Computed values

Ti7Ni6 (R-3m) was studied in SevenNet-l3i5 (machine-learned potential) (remark: without LO-TO splitting), where its highest zone-center phonon equals 321 cm-1. B substituting for P in MnP-type WP (Pnma) (1 in 16) was studied in r2SCAN-L (remark: doubtful: it includes the strain energy of another functional's geometry), where its substitution energy equals 0.89 eV.